First-principles data

CaRb<sub>2</sub>Cl<sub>3</sub>F (space group Immm, no. 71) / r2SCAN+rVV10 shifted to the HSE06 gap / refractive index n (λ → ∞): 1.57 / optical permittivity ε<sub>opt</sub>: 2.47 / refractive index at 589 nm: 1.59 / Δn (long-wavelength limit): 0.025 / birefringence (λ = 589 nm): 0.027 / Abbe value: 53
VAgI<sub>3</sub> (space group R-3, no. 148) / r2SCAN+U+rVV10 shifted to the HSE06 gap / refractive index n (λ → ∞): 2.20 / optical permittivity ε<sub>opt</sub>: 4.84 / refractive index at 589 nm: 2.29 / Δn (long-wavelength limit): 0.132 / birefringence (λ = 589 nm): 0.157 / Abbe value: 18
MgTe<sub>2</sub>F<sub>10</sub> (space group Ibam, no. 72) / r2SCAN+rVV10 shifted to the HSE06 gap / refractive index n (λ → ∞): 1.60 / optical permittivity ε<sub>opt</sub>: 2.57 / refractive index at 589 nm: 1.62 / Δn (long-wavelength limit): 0.053 / birefringence (λ = 589 nm): 0.058 / Abbe value: 49
Au<sub>2</sub>PtF<sub>6</sub> (space group P2<sub>1</sub>/c, no. 14) / r2SCAN+rVV10 shifted to the HSE06 gap / refractive index n (λ → ∞): 2.23 / optical permittivity ε<sub>opt</sub>: 4.97 / refractive index at 589 nm: 2.87 / Δn (long-wavelength limit): 0.514 / birefringence (λ = 589 nm): 1.240 / direct absorption onset at α = 1 μm⁻¹: 2.13 eV
Sr<sub>3</sub>Ba<sub>3</sub>Sb<sub>4</sub>As<sub>2</sub> (space group P-62m, no. 189) / r2SCAN+rVV10 shifted to the HSE06 gap / refractive index n (λ → ∞): 3.08 / optical permittivity ε<sub>opt</sub>: 9.47 / Δn (long-wavelength limit): 1.268 / birefringence (λ = 589 nm): 0.668 / direct absorption onset at α = 1 μm⁻¹: 1.41 eV / calculated E<sub>onset</sub> − E<sub>g</sub>: 0.89 eV
GeP<sub>2</sub> (space group Pbam, no. 55) / r2SCAN+rVV10 shifted to the HSE06 gap / refractive index n (λ → ∞): 3.23 / optical permittivity ε<sub>opt</sub>: 10.5 / refractive index at 589 nm: 3.66 / Δn (long-wavelength limit): 0.065 / birefringence (λ = 589 nm): 0.063 / direct absorption onset at α = 1 μm⁻¹: 1.85 eV
Pb<sub>3</sub>As<sub>2</sub>Te<sub>2</sub>S<sub>4</sub> (space group R-3m, no. 166) / r2SCAN+rVV10 shifted to the HSE06 gap / refractive index n (λ → ∞): 4.55 / optical permittivity ε<sub>opt</sub>: 20.7 / refractive index at 589 nm: 5.91 / Δn (long-wavelength limit): 0.253 / birefringence (λ = 589 nm): 0.466 / direct absorption onset at α = 1 μm⁻¹: 0.84 eV
Mg<sub>3</sub>SrGeN<sub>4</sub> (space group Cm, no. 8) / r2SCAN shifted to the HSE06 gap / refractive index n (λ → ∞): 2.21 / optical permittivity ε<sub>opt</sub>: 4.88 / refractive index at 589 nm: 2.32 / Δn (long-wavelength limit): 0.024 / birefringence (λ = 589 nm): 0.041 / direct absorption onset at α = 1 μm⁻¹: 2.74 eV
MnTl<sub>2</sub>GeBr<sub>6</sub> (space group R-3, no. 148) / r2SCAN+U+rVV10 shifted to the HSE06 gap / refractive index n (λ → ∞): 2.26 / optical permittivity ε<sub>opt</sub>: 5.11 / refractive index at 589 nm: 2.39 / Δn (long-wavelength limit): 0.056 / birefringence (λ = 589 nm): 0.063 / Abbe value: 12
MnBaNa<sub>2</sub>F<sub>6</sub> (space group R3, no. 146) / r2SCAN+U shifted to the HSE06 gap / refractive index n (λ → ∞): 1.45 / optical permittivity ε<sub>opt</sub>: 2.10 / refractive index at 589 nm: 1.46 / Δn (long-wavelength limit): 0.009 / birefringence (λ = 589 nm): 0.009 / Abbe value: 79
VTl<sub>2</sub>Cl<sub>4</sub> (space group I4/mmm, no. 139) / r2SCAN+U+rVV10 shifted to the HSE06 gap / refractive index n (λ → ∞): 1.99 / optical permittivity ε<sub>opt</sub>: 3.96 / refractive index at 589 nm: 2.05 / Δn (long-wavelength limit): 0.026 / birefringence (λ = 589 nm): 0.029 / Abbe value: 24
C<sub>14</sub>H<sub>20</sub>Br<sub>3</sub>IN<sub>2</sub> (space group C2/c, no. 15) / r2SCAN+rVV10 shifted to the HSE06 gap / refractive index n (λ → ∞): 1.80 / optical permittivity ε<sub>opt</sub>: 3.25 / refractive index at 589 nm: 1.87 / Δn (long-wavelength limit): 0.406 / birefringence (λ = 589 nm): 0.497 / Abbe value: 16
TlK<sub>3</sub>Cs<sub>2</sub>Cl<sub>6</sub> (space group C2/m, no. 12) / r2SCAN+rVV10 shifted to the HSE06 gap / refractive index n (λ → ∞): 1.65 / optical permittivity ε<sub>opt</sub>: 2.73 / refractive index at 589 nm: 1.68 / Δn (long-wavelength limit): 0.010 / birefringence (λ = 589 nm): 0.011 / Abbe value: 35
NiCrO<sub>4</sub>·H<sub>2</sub>O (space group C2/c, no. 15) / r2SCAN+U shifted to the HSE06 gap / refractive index n (λ → ∞): 2.09 / optical permittivity ε<sub>opt</sub>: 4.38 / refractive index at 589 nm: 2.20 / Δn (long-wavelength limit): 0.167 / birefringence (λ = 589 nm): 0.193 / Abbe value: 12
CrMn2Si6 (space group C222) / r2SCAN shifted to the HSE06 gap / refractive index n (λ → ∞): 6.62 / optical permittivity ε<sub>opt</sub>: 43.8 / refractive index at 589 nm: 4.35 / Δn (long-wavelength limit): 0.956 / birefringence (λ = 589 nm): 0.707 / direct absorption onset at α = 1 μm⁻¹: 0.33 eV
MgCuBiS<sub>3</sub> (space group P2<sub>1</sub>/m, no. 11) / r2SCAN shifted to the HSE06 gap + spin-orbit coupling / refractive index n (λ → ∞): 3.59 / optical permittivity ε<sub>opt</sub>: 12.9 / refractive index at 589 nm: 4.10 / Δn (long-wavelength limit): 0.727 / birefringence (λ = 589 nm): 1.610 / direct absorption onset at α = 1 μm⁻¹: 0.71 eV
FeAcLaN<sub>3</sub> (space group P2<sub>1</sub>/m, no. 11) / r2SCAN shifted to the HSE06 gap / refractive index n (λ → ∞): 2.81 / optical permittivity ε<sub>opt</sub>: 7.90 / refractive index at 589 nm: 3.31 / Δn (long-wavelength limit): 0.350 / birefringence (λ = 589 nm): 0.573 / direct absorption onset at α = 1 μm⁻¹: 1.85 eV
BaCu<sub>4</sub>TiO<sub>17</sub>P<sub>4</sub> (space group P4/nmm, no. 129) / r2SCAN shifted to the HSE06 gap / refractive index n (λ → ∞): 1.77 / optical permittivity ε<sub>opt</sub>: 3.13 / refractive index at 589 nm: 1.80 / Δn (long-wavelength limit): 0.006 / birefringence (λ = 589 nm): 0.000 / Abbe value: 33
Cs₄HTeBr (space group I4mm) / r2SCAN+rVV10 shifted to the HSE06 gap / refractive index n (λ → ∞): 1.85 / optical permittivity ε<sub>opt</sub>: 3.43 / refractive index at 589 nm: 1.94 / Δn (long-wavelength limit): 0.010 / birefringence (λ = 589 nm): 0.008 / Abbe value: 10
PtLiRb<sub>3</sub>O<sub>4</sub> (space group C2/c, no. 15) / r2SCAN shifted to the HSE06 gap / refractive index n (λ → ∞): 2.03 / optical permittivity ε<sub>opt</sub>: 4.14 / refractive index at 589 nm: 2.13 / Δn (long-wavelength limit): 0.303 / birefringence (λ = 589 nm): 0.550 / direct absorption onset at α = 1 μm⁻¹: 1.53 eV
WAl<sub>6</sub>Sr<sub>4</sub>O<sub>16</sub> (space group I-43m, no. 217) / r2SCAN shifted to the HSE06 gap / refractive index n (λ → ∞): 1.62 / optical permittivity ε<sub>opt</sub>: 2.63 / refractive index at 589 nm: 1.64 / Abbe value: 51 / direct absorption onset at α = 1 μm⁻¹: 6.14 eV / calculated E<sub>onset</sub> − E<sub>g</sub>: 0.91 eV
Cs2PuBr2Cl4 (space group I4/mmm) / r2SCAN+rVV10 shifted to the HSE06 gap / refractive index n (λ → ∞): 1.77 / optical permittivity ε<sub>opt</sub>: 3.12 / refractive index at 589 nm: 1.80 / Δn (long-wavelength limit): 0.040 / birefringence (λ = 589 nm): 0.050 / Abbe value: 28
Ba2HCl3 (space group Ibam) / r2SCAN+rVV10 shifted to the HSE06 gap / refractive index n (λ → ∞): 1.79 / optical permittivity ε<sub>opt</sub>: 3.22 / refractive index at 589 nm: 1.82 / Δn (long-wavelength limit): 0.012 / birefringence (λ = 589 nm): 0.014 / Abbe value: 37
cubic double perovskite BiKRb<sub>2</sub>F<sub>6</sub> / r2SCAN shifted to the HSE06 gap / refractive index n (λ → ∞): 1.50 / optical permittivity ε<sub>opt</sub>: 2.25 / refractive index at 589 nm: 1.52 / Abbe value: 46 / direct absorption onset at α = 1 μm⁻¹: 6.21 eV / calculated E<sub>onset</sub> − E<sub>g</sub>: 0.07 eV
InCoSr<sub>3</sub>O<sub>6</sub> (space group R-3c, no. 167) / r2SCAN+U shifted to the HSE06 gap / refractive index n (λ → ∞): 2.00 / optical permittivity ε<sub>opt</sub>: 4.01 / refractive index at 589 nm: 2.05 / Δn (long-wavelength limit): 0.102 / birefringence (λ = 589 nm): 0.114 / Abbe value: 28
C2H10CeCl3O3 (space group P-1) / r2SCAN+rVV10 shifted to the HSE06 gap / refractive index n (λ → ∞): 1.56 / optical permittivity ε<sub>opt</sub>: 2.43 / refractive index at 589 nm: 1.57 / Δn (long-wavelength limit): 0.061 / birefringence (λ = 589 nm): 0.063 / Abbe value: 78
GaNa<sub>5</sub>Ge<sub>2</sub> (space group P2<sub>1</sub>/m, no. 11) / r2SCAN shifted to the HSE06 gap / refractive index n (λ → ∞): 3.63 / optical permittivity ε<sub>opt</sub>: 13.1 / refractive index at 589 nm: 3.24 / Δn (long-wavelength limit): 1.315 / birefringence (λ = 589 nm): 1.020 / direct absorption onset at α = 1 μm⁻¹: 1.02 eV
CoZnNa<sub>2</sub>F<sub>6</sub> (space group P2<sub>1</sub>/c, no. 14) / r2SCAN+U shifted to the HSE06 gap / refractive index n (λ → ∞): 1.46 / optical permittivity ε<sub>opt</sub>: 2.14 / refractive index at 589 nm: 1.47 / Δn (long-wavelength limit): 0.003 / birefringence (λ = 589 nm): 0.003 / Abbe value: 74
Cu<sub>3</sub>P<sub>2</sub>O<sub>8</sub> (space group R3, no. 146) / r2SCAN shifted to the HSE06 gap / refractive index n (λ → ∞): 1.85 / optical permittivity ε<sub>opt</sub>: 3.41 / refractive index at 589 nm: 1.91 / Δn (long-wavelength limit): 0.050 / birefringence (λ = 589 nm): 0.060 / Abbe value: 15
tetragonal TiCaO<sub>3</sub> (space group I4/mcm, no. 140) / r2SCAN shifted to the HSE06 gap / refractive index n (λ → ∞): 2.23 / optical permittivity ε<sub>opt</sub>: 4.97 / refractive index at 589 nm: 2.32 / Δn (long-wavelength limit): 0.005 / birefringence (λ = 589 nm): 0.002 / Abbe value: 19; vs expt.: TiCaO3 (Pnma): electronic permittivity = 6 (300 K); TiCaO3 (perovskite, Pnma): refractive index = 2.38 (at 589 nm, mean index); TiCaO3 (perovskite, orthorhombic, Pnma): size of the birefringence = 0.002 (single crystal, at 589 nm)
La<sub>3</sub>TeO<sub>9</sub>B (space group P6<sub>3</sub>, no. 173) / r2SCAN shifted to the HSE06 gap / refractive index n (λ → ∞): 1.89 / optical permittivity ε<sub>opt</sub>: 3.58 / refractive index at 589 nm: 1.92 / Δn (long-wavelength limit): 0.000 / birefringence (λ = 589 nm): 0.001 / Abbe value: 48
OsRb<sub>2</sub>Cl<sub>4</sub>F<sub>2</sub> (space group I4/mmm, no. 139) / r2SCAN+rVV10 shifted to the HSE06 gap / refractive index n (λ → ∞): 1.74 / optical permittivity ε<sub>opt</sub>: 3.03 / refractive index at 589 nm: 1.77 / Δn (long-wavelength limit): 0.107 / birefringence (λ = 589 nm): 0.118 / direct absorption onset at α = 1 μm⁻¹: 3.23 eV